Computed values

Compound, Space group, Functional, Remark, Compression modulus [GPa]
Pt4Al3Sn5 intermetallic, No. 215, PBEsol, -, 121
LaScRu intermetallic, No. 129, PET-MAD-S 1.6 (machine-learned potential), doubtful: it relaxed to a cell whose proportions differ from the given one's by over 8%, 64
barium yttrium palladium oxide Ba2YPdO6, No. 225, PBEsol, -, 143
magnesium thioindate, No. 121, PET-OMat-S+D3(BJ) (machine-learned potential), -, 35